Simulation summary

SiH3SiHSiH3 adsorbed on the (010) surface of ScSi with mixed Sc/Si termination (lattice parameters c < a < b) by rev-vdW-DF2 (remark: this method missed its lab check) -> formation energy (against SiH4(g) and H2(g)) -1.85 eV
O_i in a-In-Ga-Zn-O (In:Ga:Zn = 2:1:2), at a site where it rests at charge 0 as a peroxide ion, with O bonded to Ga at 1.97 Å, In at 2.24 Å, and O bonded to Zn at 1.98 Å, Zn at 2.00 Å, Zn at 2.43 Å, Fermi level at the conduction band minimum, against ½O2 by HSE06 (relaxed in HSE06) (remark: a learned potential made the glass; not checked against measurements, and a related check on crystals missed; one site in one model; includes a lasting rearrangement of the glass) -> formation energy (charge 0) 0.80 eV, formation energy (charge -1) 0.38 eV
H(ads) on NiSi2(111) (Si termination, Cl precoverage 7.8 nm⁻²), lateral cell area: 1.15 nm² by RPBE//rev-vdW-DF2 (remark: the same calculation in rev-vdW-DF2 missed its lab check on clean surfaces) -> formation energy (against H2(g)) 0.27 eV, change in adsorption energy from the clean surface (positive if weaker) 0.49 eV
O interstitial near the amorphous Al2O3/amorphous InGa3Zn2O8 interface, 1.9 Å into the amorphous InGa3Zn2O8 from interface 1, bonded to 2 Ga + 1 Zn at charge +1, bonded to 1 Ga + 1 In + 1 Zn at charge -2, Fermi level at the VBM of amorphous InGa3Zn2O8, against O2 molecules by HSE06 (remark: one site in one model; the defect moves or rebonds away from this site; not checked against measurements) -> formation energy (charge +1) -0.67 eV, formation energy (charge 0) 0.96 eV